First-principles data

DFT (PBEsol) gives Sc$_2$MgO$_4$ (space group R3m) (P = 2.5 GPa) a volume change of -1.635 %.

PET-OMat-S (machine-learned potential) gives zinc-blende GaN (space group F$\bar{4}$3m) (+2.4% biaxial strain parallel to (110)) a lowest optical phonon frequency at Γ (imaginary shown as negative) of 468.5 cm-1.

DFT (PBE) gives Pb$_4$TeSe$_3$ (space group Pm$\bar{3}$m) a lowest optical phonon frequency at Γ (imaginary shown as negative) of -28.37 cm-1.

DFT (PBEsol) predicts that TaSbO$_5$ (space group I4mm) (P = 4 GPa) (remark: doubtful) has an electron effective mass m* of 1.19 m_0.